Simulation summary

* plutonium antimonide (PuSb) in #225, (001)-oriented surface, 12.3 Å thick film: HSE06 hybrid DFT calculated band-gap energy 0.00 eV
* Sc3CrS6 in R-3: MACE-MPA-0 (machine-learned potential) G_Hill 41.89 GPa, Hill-averaged Young's modulus 102.3 GPa, single-crystal elastic constant C11 121.3 GPa, single-crystal elastic constant C12 37.16 GPa, single-crystal elastic constant C13 34.15 GPa, single-crystal elastic constant C33 100.8 GPa
* ZrTi3Se8, neutral Ti vacancy in a sheet, 36-atom cell, from the pure elements: PET-OMat-S (machine-learned potential) defect formation energy 5.45 eV
* GaIn3O6 in #148, Sn-on-Ga substitution (SnGa) (site 1 of 2), 1 of 4 replaced: HSE06 hybrid DFT (remark: doubtful: it includes the strain energy of another functional's geometry) energy of substitution 2.00 eV
* PdNi5 in P-62m, (10-10) surface, 7.5 Å film: DFT (PBEsol) surface energy 2.49 J/m²
* In4SSe3 in #10, two-dimensional (2D) nanosheet, 2 layers thick: rVV10 ionisation energy 5.82 eV
* GeInTe2 in #166: PET-OMat-S (machine-learned potential) formation enthalpy -0.20 eV per atom
* Fe2NbTi3 in #123, (110)-oriented surface, 8.3 Å thick film: r2SCAN meta-GGA density of electronic states g(E) within roughly 0.2 eV on either side of the Fermi level 0.900 states/eV per atom
* Sr3GaSb3 in P21/c: r2SCAN meta-GGA formation enthalpy -1.07 eV per atom
* Ta3TiCo12 in Immm: DFT (PBEsol) mass density 11.56 g/cm³, ⟨d_NN⟩ 2.520 angstrom, a-axis length 5.071 angstrom, lattice parameter b 7.253 angstrom, cell parameter along the c axis 10.14 angstrom, mean bond length at the Ti site for 12-fold coordination 2.530 angstrom
* magnesium zirconium trioxide (MgZrO3) in #148: HSE06 hybrid DFT calculated direct gap E_g,dir 6.340 eV
* Ag3InLa2Zn4 in #115, neutral La on the Zn site (LaZn) (site 1 of 3), 30-atom supercell, referenced to the pure elements: DFT (PBEsol) defect formation energy 0.92 eV
* AsBi3Cl4Te4 in #8: r2SCAN+D3(BJ) harmonic average of the effective mass of holes over crystal directions 0.734 m_0, excess enthalpy over a mechanical mixture of P63mc TeAsCl and P63mc TeBiCl 6.630 meV/atom
* AgAs3Ca2Cu4 in #21, Si-on-As substitution (SiAs) (4-fold site), 1 of 9 replaced: PET-OMat-S (machine-learned potential) energy of substitution 0.39 eV
* BaZnTe2O7 in Ama2: HISS calculated width of the largest electronic gap close to E_F 4.787 eV, calculated E_LUMO − E_HOMO 4.787 eV
* C7Si5 in #25, As-on-Si substitution (AsSi) (site 4 of 5), 1 of 20 replaced: HSE06 hybrid DFT (remark: doubtful: it includes the strain energy of another functional's geometry) energy of substitution 3.26 eV